Simulation summary

orthorhombic Ti₃Ni₂Si₃ (Cmcm), neutral Ti vacancy defect (VTi) (15-fold site), 48-site supercell, all Δμ = 0 relative to the elemental phases
functional: hybrid DFT (HSE06)
remark: doubtful: it includes the strain energy of another functional's geometry
formation energy: 3.70 eV

tetragonal Pd₅CuAs (P4/mmm), neutral antisite Cu on the Pd sublattice (CuPd) (12-fold site), 28-site supercell, all Δμ = 0 relative to the elemental phases
functional: DFT (r2SCAN)
formation energy: 0.04 eV

Zr2Sn2S7Se (Pm), neutral Zr interstitial, 24-atom cell, from the pure elements
functional: r2SCAN+D3(BJ)
formation energy: -3.42 eV

Zr2Ta2WC5 (C2/m), neutral H interstitial, 30-atom cell, from the pure elements
functional: MACE-MPA-0 (machine-learned potential)
formation energy: 1.11 eV

Sb₂S₃, neutral antisite S on the Sb sublattice (SSb) (site 2 of 2) in a sheet, 30-atom simulation cell, S-rich chemical potentials
functional: DFT (LDA)
remark: doubtful: it includes the strain energy of another functional's geometry
formation energy: 1.28 eV

trigonal AgSbTe₂ (P3̄m1), neutral Ag vacancy defect (VAg) (site 1 of 2), 36-site supercell, all Δμ = 0 relative to the elemental phases
functional: DFT (r2SCAN)
formation energy: 0.51 eV

hexagonal Ti₄AlSiC₂ (P6̄m2), neutral Ti vacancy defect (VTi) (site 1 of 2), 32-site supercell, all Δμ = 0 relative to the elemental phases
functional: vdW-DF-cx
remark: doubtful: it includes the strain energy of another functional's geometry
formation energy: 5.44 eV

monoclinic Mg₃Cd₂HgTe₆ (Cm), neutral antisite Mg on the Cd sublattice (MgCd) (site 2 of 2), 36-site supercell, all Δμ = 0 relative to the elemental phases
functional: DFT (PBEsol)
formation energy: -0.89 eV